Compound, Symmetry, Theory, Result
CoNi3Al4, Pmmm, PBEsol, volume 11.6 Å3/atom
ScCo, Cmcm, r2SCAN, crystallographic density D_x 5.259 g/cc; mean distance to the closest neighbouring atom 2.468 Å; lattice parameter along the a axis 3.762 Å; b 9.547 Å; cell length c 3.653 Å; mean bond length between the Sc site and its 7 nearest neighbours 2.748 Å
Au3GaTe4, I-42m, MS1, calculated energy gap 0.00 eV
TiIr5, F-43m, HSE06, DOS near E_F (about ±0.2 eV) 0.804 states/eV per atom